First-principles data

Crystal & Space group & System & Functional & Remark & Result \\
\hline
CH$_3$CCH(a) → CH$_3$CC(a) + H(a) on HfN(100)-Hf/N & - & - & harmonic transition-state theory on rev-vdW-DF2 & this method missed its lab check on barriers & log10(k$_f$/s⁻¹) at 200 °C 5.2; log10(k$_f$/s⁻¹) at 300 °C 6.7; log10(k$_f$/s⁻¹) at 400 °C 7.8; log10(k$_{rev}$/s⁻¹) at 300 °C, per site at unit coverages 5.6; base-10 logarithm of the reactive sticking coefficient at 300 °C 0.0 \\
inward transport of nitrogen atoms at the (10$\bar{1}$0)-oriented ruthenium surface & - & the most weakly bound atom of an adsorbed layer of 10.1 N atoms/nm² (7 per cell), with the others left on the surface, from its most stable site on the surface to that up to 2.15 Å deep & RPBE + harmonic transition-state theory on rescaled rev-vdW-DF2 geometries and vibrations & not checked against measurements; metastable, as a structure with two adatoms bonded lies lower; the saddle leads to a state with another adatom moved & log₁₀(k/s⁻¹) at 200 °C 3.9; log₁₀(k/s⁻¹) at 300 °C 5.5; log₁₀(k/s⁻¹) at 400 °C 6.6 \\
the reactant complex of the gas-phase ligand exchange Ni(acac)2 + Si2H6 → NiH(acac) + CH3C(O)CHC(CH3)OSiH2SiH3 & - & triplet; acac: acetylacetonate & ωB97X-D3(BJ) & - & separation of the silicon and oxygen atoms between which the reaction forms a bond 3.02 Å; MBO of the Si–O bond that forms in the reaction 0.00 \\
amorphous In-Ga-Zn oxide (In:Ga:Zn = 3:2:1) & - & O atom (bonded to 2 In and 2 Zn; to 3 In and 1 Zn without the defect; 3.81 Å from the defect) at an O vacancy holding one H (charge -1; as H on metal; the missing O was bonded to 1 In, 1 Ga and 2 Zn; nearest metals Ga at 1.8 Å, Zn at 2.1 Å, In at 2.4 Å, Zn at 2.7 Å and Ga at 3.2 Å) & HSE06 on r²SCAN geometries & such values missed their lab check; a learned potential made the glass; it may ionize in a larger cell; metals trap two of the electrons, and in HSE06 such forms are almost never as stable as charge +1 & ¹⁷O quadrupolar coupling constant C_Q 2.77 MHz \\
third transition state in the aqueous cleavage of the Si-N bond of Si(NHSiH3)(OH)2-NHSiH3 (a cluster model of silicon nitride) by HF2⁻ with NH4⁺ & - & 3 further explicit waters, etchant at 1 mol/L, its parts already together, associative path; at this point: Si-N breaks & ωB97M-V/SMD//B3LYP-D4 & - & Wiberg bond order between the central Si and the leaving N 0.25; partial charge on the central Si from IAO population analysis 1.87 e; IAO atomic charge on the departing N atom -0.97 e \\
Nb$_3$Al as a non-crystalline solid & - & melt-quenched, atoms at rest & LDA + Kubo-Greenwood on PBEsol geometries & the same calculation in r2SCAN missed its lab check on glasses; not fully relaxed; a learned potential made the glass & residual electrical resistivity 120 uOhm cm \\
diamond(100)-(2×1), with one H on each dimer atom & - & etch step (*C)2(*CH)CH + H2O(g) → (*C)(*CH)CH(OH) + *CH (H2O breaking the C-C back bond), 1.01 nm² cell & HSE06-D3(BJ)//r²SCAN+rVV10 & not checked against measurements & adsorption energy ΔE$_{ads}$ of the unreacted species (more negative = more strongly bound) -0.11 eV; product energy minus the sum of the isolated reactant energies 3.58 eV \\
θ-CuAl$_2$ symmetric tilt grain boundary (112)[1$\bar{1}$0] with substitutional Sn on Al sites & - & 1.21 solute atoms per nm² & RPBE & not checked against measurements; may include another fault beside the boundary; a lower structure may exist & segregation energy at the most favourable site relative to the corresponding bulk CuAl$_2$ site, negative if bound -0.23 eV \\
beta-silicon nitride & - & substitutional germanium on the silicon site adjacent to substitutional germanium on the silicon site (Ge$_{Si}$–Ge$_{Si}$), charge -1, spin 1/2, about C1 symmetry, nucleus: Si with 4 N at 1.70 to 1.75 Å, 3.15 Å from the atom with the most spin & DD-PBE0 on HSE06 geometries & this charge is never the stable one; the isotropic part lacks core polarization & A$_{iso}$(²⁹Si) -20.0 MHz; ²⁹Si anisotropic HFCC A$_{aniso}$ (A∥ = A$_{iso}$ + 2A_aniso) -1.09 MHz \\
monolayer MoS$_2$ with one in 16 top-layer S atoms missing & - & etch step CH3Cl(g) → CH3 (near the surface, with no covalent bond to it) + Cl (on 3 Mo) (CH3Cl breaking its C-Cl bond), 1.40 nm² cell & r²SCAN+rVV10 & - & Δμ$_z$ per cell (TS − initial surface, z pointing out of the surface) 0.24 e Å; shift in the cell's outward dipole moment in the adsorbed-product state, referenced to the surface before the step 0.09 e Å \\
otherwise H-covered Si(110) & - & band of the Si-H stretch of SiH bonded to Ge and two Si (one mode per cell) beside the reacting site before the step SiH2Cl2(g) → SiHCl2* + H* (at two bonded surface atoms (bare Ge and bare Ge)), 1.3 nm² cell & rev-vdW-DF2 & not checked against measurements & absolute IR intensity A per cell (E-field perpendicular to the surface) 8.1 km/mol \\
adsorbed SiFN(CH$_3$)$_2$ splitting into adsorbed N(CH$_3$)$_2$ and SiF on the C54-TiSi$_2$(131) slab (Si/Ti-terminated, axes a < b < c) & - & - & optB88-vdW//rev-vdW-DF2 & not checked against measurements & reaction energy E$_{rxn}$, non-interacting separate adsorbates 0.33 eV \\
amorphous GaZnO_x (Ga/Zn = 1/2) & - & O atom (bonded to 1 Ga and 2 Zn; 3.34 Å from the defect) at an O vacancy (charge 0; the missing O was bonded to 1 Ga and 2 Zn; nearest metals Zn at 1.3 Å, Ga at 1.6 Å, Zn at 1.7 Å, Zn at 3.4 Å and Ga at 3.5 Å) & r²SCAN & such values missed their lab check; a learned potential made the glass & ¹⁷O quadrupolar coupling constant C_Q 5.22 MHz; quadrupolar asymmetry 0.17 \\
formation of Al(CH$_3$CH(CH$_2$)CH$_3$)2* and Me-amd* from Al(CH$_3$CH(CH$_2$)CH$_3$)2(Me-amd)* on a RuAl(110) slab terminated by aluminum and ruthenium & - & Me-amd: N,N'-dimethylacetamidinate & harmonic transition-state theory on RPBE//rev-vdW-DF2 & the reactant is unbound in this method, so this means little & log10(k$_f$/s⁻¹) at 200 °C 11.8; log10(k$_f$/s⁻¹) at 300 °C 12.2; log10(k$_f$/s⁻¹) at 400 °C 12.5 \\
α-quartz silica & P3$_2$21 & interstitial oxygen adjacent to substitutional hafnium on the silicon site (O$_{i}$–Hf$_{Si}$), charge +2, spin 1, about C1 symmetry, nucleus: O with 1 Si at 1.62 Å and 1 Hf at 1.93 Å, 2.57 Å from the atom with the most spin & r²SCAN on HSE06 geometries & in a test radical the isotropic part was over 25% off the all-electron value & ¹⁷O hyperfine coupling (A$_{xx}$ + A$_{yy}$ + A$_{zz}$)/3 -6.91 MHz; anisotropic ¹⁷O hyperfine coupling constant b (A∥ = a + 2b) -3.86 MHz \\
Al$_6$Re & Cmcm & aluminum vacancy defect adjacent to an interstitial oxygen atom (Vac$_{Al}$–O$_{i}$), vacancy on the 8f Al site, in a hole beside the vacant site & PBEsol & not checked against measurements & formation energy relative to that of another arrangement of the same pair -0.16 eV; relative formation energy of O (most stable site = 0) under extreme Al-rich conditions, at which a native defect forms at no energy cost 1.51 eV; relative formation energy of O (most stable site = 0) under extreme Re-rich conditions, at which a native defect forms at no energy cost 1.08 eV; relative formation energy of O (most stable site = 0) at chemical potentials midway between the two limits 1.29 eV \\
silicon carbodiimide nitride & Aea2 & substitutional cobalt on the carbon site (Co$_{C}$) & r²SCAN & - & N$_{unpaired}$ (q = 0) 3; N$_{unpaired}$ (q = -2) 3; N$_{unpaired}$ (q = -3) 2; local magnetic moment on the Co atom in charge state 0, within its PAW sphere 2.05 Bohr magnetons; local magnetic moment on the Co atom in charge state -2, within its PAW sphere 2.42 Bohr magnetons; local magnetic moment on the Co atom in charge state -3, within its PAW sphere 1.74 Bohr magnetons \\
bixbyite indium oxide & - & substitutional fluorine on the oxygen site adjacent to substitutional carbon on the oxygen site (F$_{O}$–C$_{O}$), charge +1, C1 symmetry, atom: the defect's C, with 1 O and 3 In as neighbours & r²SCAN & - & Einstein wavenumber ν̃_E in the stiffest direction with the remaining atoms held fixed 672 cm⁻¹; single-atom vibrational frequency along the axis of intermediate stiffness with all other atoms frozen 563 cm⁻¹; single-atom vibrational frequency in the softest direction with all other atoms frozen 483 cm⁻¹ \\
AlI3 adsorbed on Al/Sc-terminated Al3Sc(111) precovered with 16.4 Al per nm² & - & 1.16 nm² cell & RPBE//rev-vdW-DF2 & the same calculation in rev-vdW-DF2 missed its lab check on clean surfaces; the surface itself rearranges; the layer rearranges into a lower form than its reference; an adsorbed state may be short-lived & adsorption energy (negative values indicate binding) -1.36 eV; change in adsorbate binding energy from the clean surface (positive = weakened, negative = strengthened) -0.09 eV \\
Y$_2$O$_3$ with an amorphous structure & - & one triplet O2 molecule & transition-state theory on rev-vdW-DF2 on r²SCAN+rVV10 geometries & not checked against measurements; a learned potential made the glass; the search can miss sites where the gas takes an electron or reacts; for the intact gas, which may also react with the glass; may be too low, as a cell with no path isn't counted; uncertain by an order of magnitude or more; a real film may be far more permeable; in some cells the gas reacts beyond the saddle, or the gas is partly an ion, which semilocal DFT favours, or some of the gas's spin passes to the glass, or a lower path may be missing, or the top is approximate, as no saddle converged, or counted from a lower form of the glass, or one of the path's saddles is unconfirmed, so the barrier may be too low, or the barrier is only a lower bound for its path & log10 P (P in mol m⁻¹ s⁻¹ Pa⁻¹, dilute gas, 25 °C, median of 3 cells) -57.1; log10 P (P in mol m⁻¹ s⁻¹ Pa⁻¹, dilute gas, 200 °C, median of 3 cells) -41.9; log10 P (P in mol m⁻¹ s⁻¹ Pa⁻¹, dilute gas, 400 °C, median of 3 cells) -34.2 \\
α-quartz GeO2 & P3121 & vacancy of Ge, net spin 0 μB at charge -2 and 1 μB at charge -3, in a metastable form at charge -2 & r²SCAN & a lower electronic state was found; one charge is never the lowest (negative U); an unsure charge correction; such energies were too low in their lab check & vertical defect-to-conduction-band transition energy, initial charge -3 3.64 eV; E$_{em}$^vert (h⁺ capture, initial q = -3) 0.58 eV \\
gaseous Hf(NHMe)(NMe2)3 & - & name: tris(dimethylamido)(methylamido)hafnium & binary-encounter-Bethe (BEB) theory on G0W0 levels//ωB97X-D3(BJ) & not checked against measurements & total cross section for ionization by electron impact at 50 eV 36.0 Å²; total cross section for ionization by electron impact at 70 eV 37.9 Å²; total cross section for ionization by electron impact at 100 eV 36.6 Å²; total cross section for ionization by electron impact at 200 eV 28.9 Å²; total cross section for ionization by electron impact at 500 eV 16.8 Å²; total cross section for ionization by electron impact at 1000 eV 10.2 Å² \\
gaseous GeCl3(SMe) & - & name: trichloro(methanethiolato)germane & binary-encounter-Bethe (BEB) theory on G0W0 levels//ωB97X-D3(BJ) & not checked against measurements & total cross section for ionization by electron impact at 12 eV 0.387 Å²; total cross section for ionization by electron impact at 15 eV 2.81 Å²; total cross section for ionization by electron impact at 20 eV 7.70 Å²; total cross section for ionization by electron impact at 30 eV 14.3 Å²; total cross section for ionization by electron impact at 50 eV 19.2 Å²; total cross section for ionization by electron impact at 70 eV 19.8 Å² \\
the aqueous cleavage of the Si-O bond of Si(OH)3-OSi(OH)2F (a cluster model of SiO2) by acid hydrolysis with H3O⁺ & - & 3 further explicit waters, etchant at 1 mol/L, associative path & ωB97M-V/SMD//B3LYP-D4 & this method missed its lab check; probably too high, as the hydronium must stay beside the bond & ΔE$_{elec}$ of the reactant complex vs. separated reactants -54.6 kJ/mol; TS1 electronic energy relative to infinitely separated reactants (Si-O bond forming, H transferring) -6.0 kJ/mol; ΔE$_{elec}$ of the first intermediate (adduct) vs. separated reactants -22.6 kJ/mol; electronic energy of the transition state involving 2 hydrogen transfers (TS2) referenced to the infinitely separated reactants 17.9 kJ/mol; electronic energy ΔE of intermediate 2 (adduct) referenced to the free reactants 14.7 kJ/mol; E$_{el}$(product complex) − E$_{el}$(separated reactants) -31.9 kJ/mol \\